1. Ni14PtSn [Amm2, no. 38]: r²SCAN volume per atom 11.5 Å3/atom